Simulation summary

PtAg in R-3m, No. 166 (on the lattice of PtCu) was studied in r2SCAN meta-GGA, where its mean distance to the nearest neighbour equals 2.650 Å and its mean distance from the Ag site to its 12 nearest neighbours equals 2.683 Å.
Within DFT (PBEsol), MgGeN2 in R3m, No. 160 (+1.5% biaxial strain in the (0001) plane, other dimensions held) is found to have a mean distance to the nearest neighbour of 1.890 Å.